Computed values

Calculations on a vacancy of O next to interstitial H in α-quartz SiO2 in P3221 (net spin 0 μB at charge +3 and 1 μB at charge +2) with r2SCAN (remark: one charge is never the lowest (negative U); the pair isn't bound at some charges; an unsure charge correction; this method missed its lab check) yield a transition level above valence band (+3/+2) of 2.28 eV and a transition level below conduction band (+3/+2) of 4.33 eV. With HISS, we obtain for the P-vacancy pair (PC–VC) in 4H-SiC (hexagonal–hexagonal C site pair, spin magnetic moment per defect of 1 μB at charge 0 and 0 μB at charge -1) (remark: one charge is never the lowest (negative U); this method missed its lab check) a transition level above valence band (0/-1) of 2.50 eV and a transition level below conduction band (0/-1) of 1.19 eV. With r2SCAN, we obtain for interstitial Mn in amorphous Al2O3 (energetically preferred site of each cell, arithmetic mean over cells) (remark: not checked against measurements; a learned potential made the glass; an electronic state is unsure) a transition level above valence band (+2/0) of 3.54 eV. With DD-RSH-CAM + a hydrogenic model with r2SCAN's band mass, we obtain for a Li interstitial defect (Li_i) in ordered In0.75Al0.25As in P-43m, cubic (ordered alloy) (remark: a lower state may be missing; spin-orbit coupling matters here, and is left out; this method missed its lab check) a transition level above valence band (+1/0) of 1.15 eV and a transition level below conduction band (+1/0) of 0.00 eV. With DD-r2SCAN, we obtain for the Al-Si pair (AlSi–SiN) in beta-Si3N4 in P63/m, hexagonal (N site with 3 Si ligands, mean bond length 1.74 Å, net spin moment 0 μB when the charge is 0 and 1 μB when it is -1, metastable geometry at charge 0) (remark: one charge is never the lowest (negative U); the pair isn't bound at some charges) a transition level above valence band (0/-1) of 3.47 eV and a transition level below conduction band (0/-1) of 3.48 eV. Calculations on a substitutional Hf impurity at the Mg site (HfMg) in ordered Mg0.75Cd0.25Te in P-43m, cubic (ordered alloy) with r2SCAN+rVV10 with HSE06 band edges (remark: spin-orbit coupling matters here, and is left out; less sure for a partly filled d or f shell; the host's gap may be too narrow) yield a transition level above valence band (+2/+1) of 1.50 eV, a transition level below conduction band (+2/+1) of 1.25 eV, a transition level above valence band (+1/0) of 2.24 eV, a transition level below conduction band (+1/0) of 0.51 eV, a transition level above valence band (0/-1) of 2.59 eV and a transition level below conduction band (0/-1) of 0.16 eV. With HISS, we obtain for S on N's site next to interstitial H in wurtzite GaN in P63mc (net spin 1 μB at charge +1 and 0 μB at charge 0, in a metastable form at charge +1) (remark: one charge is never the lowest (negative U); the pair isn't bound at some charges; this method missed its lab check) a transition level above valence band (+1/0) of 1.61 eV and a transition level below conduction band (+1/0) of 2.45 eV. With DD-r2SCAN, we obtain for a substitutional Se impurity at the O site (SeO) in baddeleyite (ZrO2) (O site with 3 Zr ligands, mean bond length 2.09 Å, net spin moment 0 μB when the charge is +4 and 1 μB when it is +3, metastable geometry at charge +4) (remark: it has rearranged away from the named sites; one charge is never the lowest (negative U)) a transition level above valence band (+4/+3) of 2.41 eV and a transition level below conduction band (+4/+3) of 3.60 eV. With DD-RSH-CAM, we obtain for interstitial Ag in Zn4SeS3 in P-43m (an ordered alloy) (remark: a lower state may be missing; less sure for a partly filled d or f shell; this method missed its lab check) a transition level above valence band (+1/-1) of 3.52 eV and a transition level below conduction band (+1/-1) of 0.19 eV. Calculations on the W-vacancy pair (WHf–VHf) in monoclinic HfO2 in P21/c, monoclinic (M_tot = 0 μ_B at q = -2, M_tot = 1 μ_B at q = -3) with HSE06 yield a transition level above valence band (-2/-3) of 3.96 eV and a transition level below conduction band (-2/-3) of 1.76 eV. With HSE06, we obtain for the C-Cr pair (C_Si–Cr_i) in diamond cubic Si in Fd-3m, cubic (net magnetization 5 μB (q = +1), 4 μB (q = 0), metastable geometry for q = 0) (remark: the pair isn't bound at some charges; a lower electronic state isn't ruled out) a transition level above valence band (+1/0) of 1.04 eV and a transition level below conduction band (+1/0) of 0.10 eV. With G0W0 from r2SCAN + r2SCAN+rVV10 relaxation energies, we obtain for a substitutional Ag impurity at the Hf site (AgHf) in 1T-HfS2 in P-3m1, trigonal (remark: less sure for a partly filled d or f shell; a lower state may be missing; not converged with the cell's size; not checked against measurements) a transition level above valence band (-1/-2) of 0.97 eV. Calculations on a substitutional Ti impurity at the B site (TiB) in Al7 B1 N8 in Cm, monoclinic (ordered alloy) with DD-RSH-CAM (remark: less sure for a partly filled d or f shell; a charge may not be stable; the carriers may be the host's own; this method missed its lab check) yield a transition level above valence band (-1/-3) of 5.82 eV and a transition level below conduction band (-1/-3) of 0.08 eV. Calculations on the Be-Mg pair (BeAl–MgAl) in wurtzite AlN (most stable configuration of each charge state) with DD-r2SCAN (remark: its two charges lie on unlike sites or axes; not checked against measurements) yield a transition level above valence band (0/-1) of 1.29 eV, a pressure coefficient of the transition level's height above the valence band (0/-1) of -18 meV/GPa and a pressure coefficient of the transition level's depth below the conduction band (0/-1) of 61 meV/GPa. With r2SCAN with HSE06 band edges, we obtain for a Pd interstitial defect (Pd_i) in ordered Ga0.125Al0.875N in Cm, monoclinic (ordered alloy) (remark: a lower state may be missing; less sure for a partly filled d or f shell; the host's gap may be too narrow) a transition level above valence band (-1/-2) of 4.90 eV and a transition level below conduction band (-1/-2) of 0.33 eV. Calculations on vanadium (V, which isn't a vacancy) on Ge's site in alpha-quartz GeO2 in P3121 with DD-RSH-CAM (remark: less sure for a partly filled d or f shell; the host's gap may be too wide; this method missed its lab check) yield a transition level above valence band (+1/0) of 4.05 eV, a transition level below conduction band (+1/0) of 4.33 eV, a transition level above valence band (0/-1) of 5.80 eV and a transition level below conduction band (0/-1) of 2.57 eV. With HSE06, we obtain for a substitutional Ru impurity at the Ga site (RuGa) in luzonite Ga0.75Al0.25As (ordered alloy) (remark: less sure for a partly filled d or f shell; a charge may not be stable) a transition level above valence band (-1/-2) of 1.59 eV and a transition level below conduction band (-1/-2) of 0.08 eV. With DD-r2SCAN, we obtain for the La-N pair (LaZr–NO) in zircon (ZrSiO4) (most stable configuration of each charge state) (remark: the spin is unsure; the pair may not be bound; not checked against measurements) a transition level above valence band (0/-1) of 2.77 eV, a pressure coefficient of the transition level's height above the valence band (0/-1) of -1 meV/GPa and a pressure coefficient of the transition level's depth below the conduction band (0/-1) of 28 meV/GPa. With DD-r2SCAN, we obtain for the Al-Ga pair (AlSn–GaSn) in rutile SnO2 (most stable configuration of each charge state) (remark: the pair may not be bound; not checked against measurements) a transition level above valence band (-1/-2) of 2.21 eV, a pressure coefficient of the transition level's height above the valence band (-1/-2) of 0 meV/GPa and a pressure coefficient of the transition level's depth below the conduction band (-1/-2) of 54 meV/GPa. Calculations on a Li interstitial defect (Li_i) in ordered GeSe0.75S0.25 in P-1, triclinic (ordered alloy) with DD-RSH-CAM + a hydrogenic model with r2SCAN's band mass (remark: a lower state may be missing; this method missed its lab check) yield a transition level above valence band (+1/0) of 1.40 eV and a transition level below conduction band (+1/0) of 0.01 eV. Calculations on the Ti-vacancy pair (TiGa–VO) in β-Ga2O3 in C2/m, monoclinic (6 O around the Ga site (mean 2.00 Å) and 4 Ga around the O site (mean 2.01 Å), M = 1 μ_B for charge +2, 0 μ_B for charge +1, charge +1 in its metastable form) with HSE06 (remark: one charge is never the lowest (negative U); it has rearranged away from the named sites; the pair isn't bound at some charges) yield a transition level above valence band (+2/+1) of 2.53 eV and a transition level below conduction band (+2/+1) of 1.68 eV. With r2SCAN+rVV10, we obtain for Cl_Se in the top Se plane paired with the nearest-site Cl_Se in the bottom plane of free-standing ML 2H-WSe2 (remark: such values missed their lab check) a transition level above valence band (0/-1) of 1.64 eV, a transition level below conduction band (0/-1) of 0.06 eV and a transition level relative to the vacuum level (0/-1) of -3.71 eV. With r2SCAN, we obtain for the N-Sn pair (NGe–SnGe) in diamond-cubic Ge in Fd-3m, cubic (M_tot = 0 μ_B at q = +1, M_tot = 1 μ_B at q = 0) (remark: depends on the cell's size; this method missed its lab check) a transition level above valence band (+1/0) of 0.11 eV and a transition level below conduction band (+1/0) of 0.34 eV. With HISS, we obtain for a substitutional Mo impurity at the Al site (MoAl) in α-Al2O3 in R-3c, rhombohedral (M_tot = 1 μ_B at q = -2, M_tot = 0 μ_B at q = -3) (remark: this method missed its lab check) a transition level above valence band (-2/-3) of 8.77 eV and a transition level below conduction band (-2/-3) of 0.67 eV.